Compound, Space group, Theory, Average energy of a set of vacancies [eV]
PdAu2Ga3, P21/m, r2SCAN meta-GGA, 0.40
cubic Fe₁₃Sn₃, Pm3̄m, r2SCAN meta-GGA, 0.68